Computed values

## VKS2O8 in No. 12
HSE06 results
remark: doubtful
calculated maximum gap around the Fermi energy: 2.824 eV

## Cd2SSe in Pmm2
PBEsol results
calculated maximum gap around the Fermi energy: 0.641 eV
calculated energy gap between occupied and unoccupied states: 0.641 eV